Simulation summary

DFT-r2SCAN gives missing O atom near the interface of amorphous HfO2 with amorphous InGa3Zn2O8 (at a depth of 0.9 Å in amorphous HfO2 from interface 2, with 2 Hf and 1 Zn nearest neighbors, EF = E_VBM of a-InGa3Zn2O8, relative to molecular O2) (remark: one site in one model; not converged with the cell's size; not checked against measurements) a formation energy (charge 0) of 4.89 eV.